First-principles data

formula, space group, system, functional, optical transition energy (median) [eV]
Cs5AuO2Te, P4/mmm, -0.75% [001] uniaxial strain, SCAN+rVV10, 6.023